Calculated properties

formula	method	remark	result
trigonal CaSb2O6 (10-12) on orthorhombic Ta3N5 (110)	r2SCAN+rVV10	-	interface separation energy 1.50 J m⁻²; minimum atom–atom distance between film and substrate 2.08 angstrom; potential step due to the interface dipole 0.328 eV
hcp Tl (10-10) on monoclinic ZrSe3 (001)	r2SCAN+rVV10	this method failed a lab check: work of separation	interface separation energy 0.688 J m⁻²
body-centered tetragonal In (101) on cubic CdF2 (111)	r2SCAN+rVV10	this method failed a lab check: work of separation	interface separation energy 0.554 J m⁻²
tetragonal InGaSb2 (100) [zincblende (110)] on tetragonal AlInP2 (112) [zincblende (110)]	r2SCAN+rVV10	-	interface separation energy 0.835 J m⁻²; minimum atom–atom distance between film and substrate 2.30 angstrom; potential step due to the interface dipole -0.454 eV